rMS-RPBEl run on trigonal Cd₂MgSe₂Te (112̄0) surface in P3m1, 6.6 Å thick finished: ionization potential = 5.53 eV
r2SCAN+D3(BJ) run on monoclinic tin sesquioxide in C2/m, freestanding sheet, 1 monolayer finished: ionization potential = 5.62 eV